MnFeSi2 (space group P21), (010) surface; DFT-r2SCAN; surface energy σ: 1.9 J m-2
V (vanadium) (space group Im-3m), (411) facet; DFT-r2SCAN; surface energy σ: 2.8 J m-2; vs experiment: V (bcc, Im-3m): mean surface energy 2.5 J/m²
KCu2BS3 (space group Pnma), (021) surface; r2SCAN+rVV10 (remark: perhaps lowered by a distortion); surface energy σ: 0.4 J m-2
(010) V5B6 surface (space group Cmmm); DFT-r2SCAN; surface energy σ: 4.0 J m-2
(010) SrRbCl3 surface (space group Pnma); DFT-r2SCAN; surface energy σ: 0.2 J m-2
(010) WNb2O8 surface (space group P2_1/m); r2SCAN+rVV10; surface energy σ: 1.0 J m-2
(11-20) Ni3Mn3As4O16 surface (space group R32); r2SCAN+U (remark: may be polar); surface energy σ: 0.9 J m-2
(110) BeCd2MgS4 surface (space group C222_1); DFT-r2SCAN; surface energy σ: 0.3 J m-2